Within DFT-r2SCAN, the (100) surface of RaCrS2 (P4/nmm) (9.2 Å film) is found to have a surface energy γ of 0.7 J/m2.

the (101) Ta<sub>3</sub>IrRh<sub>2</sub> surface (No. 123) (8.3 Å film) was studied in DFT-PBEsol, where its surface energy γ equals 3.1 J/m2.

Within DFT-HSE06, the (100) Nb<sub>4</sub>VGe<sub>3</sub> surface (No. 140) (10.0 Å film) (remark: doubtful: it includes the strain energy of another functional's geometry) is found to have a surface energy γ of 2.7 J/m2.

the (100) BaAg<sub>2</sub>Ge<sub>2</sub> surface (No. 139) (6.8 Å film) was studied in r²SCAN+SOC, where its surface energy γ equals 0.8 J/m2.

Within PET-OMat-S (machine-learned potential), the (100) TaNb<sub>2</sub>Al<sub>9</sub> surface (No. 12) (12.8 Å film) is found to have a surface energy γ of 2.0 J/m2.

the (001) Ti<sub>5</sub>Mo surface (No. 2) (19.8 Å film) was studied in MACE-MPA-0 (machine-learned potential), where its surface energy γ equals 1.7 J/m2.

the (10-10) Ti<sub>3</sub>In<sub>3</sub>Al<sub>2</sub> surface (No. 189) (6.4 Å film) was studied in DFT-HSE06 (remark: doubtful: it includes the strain energy of another functional's geometry), where its surface energy γ equals 1.4 J/m2.

Within SevenNet-l3i5 (machine-learned potential), the (010) CoNiGe<sub>2</sub> surface (No. 31) (10.6 Å film) is found to have a surface energy γ of 1.5 J/m2.

the (100) V<sub>7</sub>Ge surface (No. 139) (10.5 Å film) was studied in vdW-DF2 (remark: doubtful: it includes the strain energy of another functional's geometry), where its surface energy γ equals 1.9 J/m2.

the (100) Na<sub>2</sub>ZnPH surface (No. 11) (12.0 Å film) was studied in DFT (LDA) (remark: doubtful: it includes the strain energy of another functional's geometry), where its surface energy γ equals 0.4 J/m2.

the (001) SrAg<sub>2</sub>GeS<sub>4</sub> surface (No. 23) (7.6 Å film) was studied in DFT-HSE06, where its surface energy γ equals 0.3 J/m2.

Within HSEsol, the (001) surface of TaNiGe (Pnma) (14.2 Å film) (remark: doubtful: it includes the strain energy of another functional's geometry) is found to have a surface energy γ of 3.0 J/m2.